Simulation summary

DFT-PBEsol predicts that a (1 1 0)-oriented Pd8Cu surface [I4/mmm, #139] (11.5 Å film) has an E_vac − EF of 5.22 eV.
DFT-PBEsol predicts that TaPd [P4/mmm, #123] has a mean density of states in a window of roughly ±0.2 eV centred on EF of 0.745 states/eV per atom and an average vF of 5.417 10⁵ m/s.